The (100) surface plane of CsZnInP2 (C2/m) (13.3-Å-thick slab) was studied in HSE06, where its calculated band gap equals 1.40 eV.